[EAM (force field)] Ti₂TaW₅ (C2/m, No. 12): volume per atom = 16.5 Å^3/atom
[DFT-HSE06] Zn₃Zr₂TiN₆ (C2/m, No. 12): average electron effective mass = 0.60 m0
[DFT-HSE06] AsB₃O₆ (C2, No. 5): theoretical min. direct gap = 6.484 eV
[r²SCAN+SOC] LaPt4Al3 (R-3m), +2.25% biaxial strain in the (11-20) plane, other dimensions held: density of states N(E) averaged over approximately EF ± 0.2 eV = 0.257 states/eV per atom
[DFT-HSE06] ordered Mg₀.₂Cd₀.₄Zn₀.₄O (R3m, No. 160), -1% equibiaxial strain in (101̄0) (remark: without LO-TO splitting): ω_max(Γ) = 642 cm⁻¹
[DFT-r2SCAN] LuIrSi3 (I4mm) (remark: without LO-TO splitting): ω_max(Γ) = 445 cm⁻¹
[PET-OMat-S (machine-learned potential)] BeZn3S2Se2 (Cmm2), +0.5% biaxial strain in the (001) plane: volume per atom = 20.3 Å^3/atom
[DFT-r2SCAN] Sc₂C (P6₃mc, No. 186): bulk resistivity × MFP, c direction = 79.75 10⁻¹⁶ Ω m²
[DFT-PBEsol] CsRbLi₄I₆ (C2/m, No. 12): hole effective mass (harmonic mean over directions) = 0.703 m0, VRH shear modulus G = 7.63 GPa, Young's modulus (Voigt–Reuss–Hill average) = 19.67 GPa, Poisson's ratio (Hill) = 0.290, aggregate compressional wave velocity VP = 2.534 km s⁻¹
[HISS] NaYSSe (R3m, No. 160): theoretical energy gap = 3.30 eV
[DFT-PBEsol] CsKNaP (P3̄m1, No. 164) (remark: doubtful: it relaxed to a cell whose proportions differ from the given one's by over 8%; without LO-TO splitting): ω_max(Γ) = 182 cm⁻¹
[GW (G0W0 from r²SCAN)] ordered MgIn₁.₅Al₀.₅O₄ (R3̄m, No. 166), in the Cd₂In₃AlO₈ lattice: theoretical energy gap = 3.51 eV